First-principles data

## GaF3(01-12) with an extra GaF3 formula unit, reaction Ga(C2H5)2* + F* + Zn(C2H5)2(g) → Ga(C2H5)3* + ZnF(C2H5)(g) at the added Ga atom (originally bonded to 6 F), surface unit cell of 2.01 nm²
HSE06-D3(BJ)//r2SCAN+rVV10 results
remark: not checked against measurements; a state may be metastable
reaction energy of the ligand's uptake: 0.53 eV

## amorphous InGaZnO4, reaction In-O + H2 → In-H + H-O of one molecule with one In-O bond, at one 2.09 Å bond picked for a low transition state, with the attacked In bonded to 5 O, and the leaving O to 1 Zn and 2 In at angles of 93° and 132° to the bond
r2SCAN+rVV10 results
remark: a learned potential made the glass; other bonds change too; reducing the cations instead may be far more favourable; includes a lasting rearrangement of the glass
zero-point correction to the transition-state energy (relative to the free gas and the empty glass): 0.11 eV
zero-point correction to the reaction energy (from the free gas and the empty glass): 0.20 eV

## amorphous Ga-Zn mixed oxide with a molar Ga-to-Zn ratio of 1:1, Zn atom (bonded to 4 O; to 5 O without the defect; 2.15 Å from the defect) at an O vacancy (charge +2; the missing O was bonded to 2 Ga and 2 Zn; nearest metals Ga at 1.8 Å, Ga at 2.0 Å, Zn at 2.1 Å, Zn at 2.6 Å and Zn at 3.4 Å)
DFT (r2SCAN) results
remark: such values missed their lab check; a learned potential made the glass
quadrupole coupling C_Q of ⁶⁷Zn: 24.9 MHz
field-gradient asymmetry η: 0.28

## zinc-blende GeSi [F-43m], W on Ge's site, ordered model, charge -2, no free-carrier scattering, 1e20 defects/cm³
r2SCAN + T-matrix and Boltzmann transport results
remark: this method missed its lab check on dopants that give free carriers; the real, disordered material conducts heat much less well
mean phonon-defect scattering rate from the force-constant change alone (0.5 THz): 0.018 ns⁻¹
mean phonon-defect scattering rate from the force-constant change alone (1 THz): 0.28 ns⁻¹
mean phonon-defect scattering rate from the force-constant change alone (1.5 THz): 1.4 ns⁻¹
mean phonon-defect scattering rate from the force-constant change alone (2 THz): 6.1 ns⁻¹
mean phonon-defect scattering rate from the force-constant change alone (3 THz): 71 ns⁻¹
mean phonon-defect scattering rate from the force-constant change alone (4 THz): 38 ns⁻¹